Calculations on La₂MnTaN₅ [Cmc2₁, No. 36] with DFT-r2SCAN yield an average QTAIM charge of La of 1.91 e, an average QTAIM charge of Mn of 1.49 e, an average QTAIM charge of Ta of 2.45 e and an average QTAIM charge of N of -1.55 e. With DFT-r2SCAN, we obtain for ScMo₄ [I4/m, No. 87] an interband ε2 at 3 eV of 27 and an interband ε2 at 5 eV of 15. With DFT-r2SCAN, we obtain for La2UO6 [Immm] a ΔEf of -3.67 eV/atom. Calculations on LaZnIn₃ [I4̄m2, No. 119] with DFT-r2SCAN yield a number of 5d electrons per lanthanum atom in filled states of 2.1, an occupied La 5d band centre relative to EF of -2.26 eV, a number of 4f electrons per lanthanum atom in filled states of 0.2, an occupied La 4f band centre relative to EF of -1.25 eV, a number of 3d electrons per zinc atom in filled states of 10 and an occupied Zn 3d band centre relative to EF of -7.82 eV.